Compound; Symmetry; Case; Functional; Result
ordered Rb2NaAs0.5P0.5; #187; on the lattice of K4Na2AsP; r²SCAN; "mean distance to the nearest neighbour 3.235 Å; mean distance from the Rb site to its 11 nearest neighbours 3.495 Å"
W2VNb; #123; -; HSE06; bulk modulus 259 GPa
AgBr3; #166; -; BEEF-vdW; formation energy -0.37 eV/atom
InAuYLi; #216; on the lattice of LiYAuAl; HSEsol; computed band gap 0.39 eV